## Cl/Si(100)-(2×1) (two Cl per dimer, one on each atom), one impact of a neutral 25 eV He atom, at normal incidence onto a 0 K slab, aimed 0.1 Å from the highest Si, flight line 0.75 Å from Cl (height 1.9 Å above the top) and 0.10 Å from Si (at the top)
r2SCAN molecular dynamics results
remark: one trajectory, not a mean
largest depth attained by He along the inward normal from the uppermost host atom (negative above it): 0.15 Å
r_min(projectile–Cl) over the trajectory: 1.10 Å
r_min(projectile–Si) over the trajectory: 0.93 Å
maximum Si recoil energy in the slab: 5.63 eV
maximum Cl recoil energy in the slab: 2.90 eV